Computed values

Formula  Space group  System  Theory  Remark  E<sub>vac</sub> − E<sub>CBM</sub> [eV]
Bi<sub>2</sub>GeO<sub>5</sub>  Cmc2<sub>1</sub>, No. 36  (310) face, O-terminated, with O beneath, from the bulk band edges  DFT-HSE06  -  3.54
IrP<sub>3</sub>O<sub>9</sub>  P-1, No. 2  (01-1) face, O-terminated, with P beneath, from the bulk band edges  DFT-r2SCAN  -  5.17
C4H4CdN4O6  P21/c  (001) surface, ending in H (out of HO) over H (out of HN), N, C, N, CH (out of CHO), C, H, C, C, H, C, CHO, N, O, C, N, HN, HO, O, N, Cd, O, 2 O, O, Cd, N, O, HO, HN, N, C, O, N and CHO, from the bulk band edges  r2SCAN+rVV10  -  3.72
calcium copper fluoride (CaCu<sub>2</sub>F<sub>9</sub>)  P321, No. 150  (01-11) face, terminated by a half layer of F, with F and F beneath, from the bulk band edges  DFT-r2SCAN  The work function lies outside the usual range, so it may be wrong; The electron affinity lies outside the usual range, so it may be wrong  8.97
rubidium aluminum fluoride (RbAlF<sub>4</sub>)  P4/mbm, No. 127  (001) face, terminated by a half layer of Rb, with F beneath, from the bulk band edges  DFT-r2SCAN  -  -1.93
half-Heusler TiPtGe  F-43m, No. 216  (111) face, Ge-terminated, with Pt beneath, from the bulk band edges  DFT-r2SCAN  -  4.02
Co4B6O13  I-43m  (110) surface, ending in half a plane of B over 2 O, from the bulk band edges  DFT-HSE06  -  3.06
yttrium tin fluoride (YSnF<sub>7</sub>)  P2<sub>1</sub>/c, No. 14  (100) face, F-terminated, with F beneath, from the bulk band edges  DFT-r2SCAN  -  4.85
silver beryllium tin sulfide (Ag<sub>2</sub>BeSnS<sub>4</sub>)  I-42m, No. 121  (001) face, terminated by a half layer of Ag, with 2 S beneath, from the bulk band edges  DFT-HSE06  -  3.74
Ba<sub>2</sub>Ag(PO<sub>4</sub>)<sub>2</sub>  C2/m, No. 12  (001) face, O-terminated, with O and Ba beneath, from the bulk band edges  DFT-r2SCAN  -  4.67
LaIr3Si7  R-3c  (11-23) surface, ending in La over Si, from the bulk band edges  DFT-r2SCAN  -  2.81
C<sub>7</sub>H<sub>14</sub>AgF<sub>3</sub>O<sub>3</sub>S<sub>4</sub>Si  P2<sub>1</sub>, No. 4  (10-1) face, F-terminated, with 2 H (out of H<sub>4</sub>F), a half layer of H<sub>2</sub>C<sub>4</sub>O<sub>2</sub>, O, H<sub>2</sub>F (out of H<sub>4</sub>F), SF, S, C and 2 H beneath, from the bulk band edges  DFT-HSE06  -  1.62
SnGeS<sub>3</sub>  P2<sub>1</sub>/c, No. 14  (110) face, Sn-terminated, with S beneath, from the bulk band edges  DFT-HSE06  -  3.06
Mg5TeSe4  I-4m2  (100) surface, ending in Mg5TeSe4 over Mg5TeSe4, from the bulk band edges  DFT-HSE06  -  3.34
barium calcium vanadium oxide (Ba<sub>2</sub>CaV<sub>2</sub>O<sub>8</sub>)  R-3m, No. 166  (01-12) face, O-terminated, with Ba beneath, from the bulk band edges  DFT-HSE06  -  2.00
Cu<sub>10</sub>Hg<sub>3</sub>Zn<sub>2</sub>Sn<sub>5</sub>S<sub>20</sub>  C2, No. 5  (001) face, S-terminated, with Cu, S, Sn, S, Cu, S, Hg, S, Cu and S beneath, from the bulk band edges  DFT-HSE06  -  5.77
Ca3Mg2Cu2As4  P-3m1  (0001) surface, ending in Mg over As, from the bulk band edges  DFT-r2SCAN  -  1.94
Mg2Ge2As3P  C2  (30-1) surface, ending in Mg2Ge2As3P over Mg2Ge2As3P, from the bulk band edges  DFT-HSE06  -  3.75
PbC<sub>2</sub>O<sub>4</sub>·2H<sub>2</sub>O  Pnma, No. 62  (100) face, terminated by 2 O, with PbH<sub>2</sub> beneath, from the bulk band edges  r2SCAN+rVV10  -  2.97
C<sub>2</sub>H<sub>6</sub>N<sub>4</sub>O<sub>4</sub>PRb  Fdd2, No. 43  (010) face, terminated by H (out of NH), with NH (out of NH<sub>2</sub>), CO, O, H (out of NH<sub>2</sub>), NH, RbP, N (out of NH) and NH<sub>2</sub> beneath, from the bulk band edges  r2SCAN+rVV10  -  -0.03
LaBN<sub>2</sub>  P-1, No. 2  (1-10) face, terminated by a half layer of N, with B beneath, from the bulk band edges  DFT-HSE06  -  1.62
FeSi-type OsSi  P2<sub>1</sub>3, No. 198  (111) face, terminated by a half layer of Os, with Si beneath, from the bulk band edges  DFT-r2SCAN  -  4.56
lanthanum yttrium telluride (LaYTe<sub>3</sub>)  Cmcm, No. 63  (021) face, terminated by a half layer of Y, with Te beneath, from the bulk band edges  r2SCAN+rVV10  -  4.88
KPrSiS<sub>4</sub>  P2<sub>1</sub>, No. 4  (10-1) face, Pr-terminated, with S beneath, from the bulk band edges  DFT-HSE06  4f levels left out  2.10